Computed values

We ran RPBE//rev-vdW-DF2 on the reaction Al(Me-amd)Cl2* → Al(Me-amd)Cl* + Cl* on Al/Cu-terminated θ-CuAl2(101) (Me-amd: N,N'-dimethylacetamidinate) (remark: an earlier saddle may be higher; no saddle was found on the path) and found that its forward barrier on the proposed reaction coordinate, measured from the adsorbed reactant is 0.06 eV and its maximum energy along the proposed reaction path, relative to the gas-phase reactant is -0.02 eV.